monoclinic Nb3Al3N8 (Pm) (in the unit cell of Al3V3N8) was studied in GGA-PBEsol, where its electron effective mass equals 0.87 m_e.